DFT results

Compound	Symmetry	Theory	Remark	Formation energy [eV/atom]
Pt2NbS6	C2/m	r²SCAN-L	doubtful: it includes the strain energy of another functional's geometry	-0.58
MnNiY	Pmma, orthorhombic	DFT-r2SCAN	doubtful: a missing or small moment may come from starting with too little spin, or none	0.11